Simulation summary

[r²SCAN] chalcopyrite N2NaP: computed bandgap = 5.27 eV
[r2SCAN+rVV10] triclinic B2NaS6Tl (P1, no. 1): computed bandgap = 2.05 eV
[HSE06] Pb2Th5O12 (I4/mmm): computed bandgap = 3.52 eV
[vdW-DF-cx] tetragonal S8Si3Ti (P-4, no. 81): computed bandgap = 1.52 eV
[DD-r2SCANH with spin-orbit coupling] cubic RaI2 (radium iodide) (Fm-3m, no. 225): computed bandgap = 5.72 eV
[r²SCAN] rhombohedral Li2O6TeZr (R3, no. 146): computed bandgap = 3.75 eV [measured: band gap 4.06 eV]
[HSE06 with spin-orbit coupling] α-NaFeO2-type HfN2Sr: computed bandgap = 1.12 eV
[HSE06] Au4P2S6 (C2/m): computed bandgap = 2.15 eV